Simulation summary

| crystal | space group | system | theory | remark | energy difference ΔE with respect to the P-6m2 arrangement having 25% dissimilar-atom pairs [meV/atom] |
|---|---|---|---|---|---|
| TaNbC2 | P-6m2 | P-6m2 order with 62% unlike pairs | rev-vdW-DF2 | doubtful: it includes the strain energy of another functional's geometry | 0.279 |